Simulation summary

When LaBiSnS5 (P2/m) is calculated with r2SCAN+rVV10, the volume is 22 Å³/atom.
When SrCaAgF5 (Cmcm) is calculated with r2SCAN, the volume is 15 Å³/atom.
When Ga3Al10O17 (C2/m) is calculated with r2SCAN, the volume is 10 Å³/atom.
We ran r2SCAN on Sc3In2N5 (P4/nmm) and found that its volume is 12 Å³/atom.